tetragonal ZrO2(001)/tetragonal InGaAs2(001) [zincblende (100)] junction, fit 2 by r2SCAN+rVV10 => interfacial work of separation 0.659 J/m2, minimum interfacial distance 1.92 Å, interface dipole (ID) -0.548 eV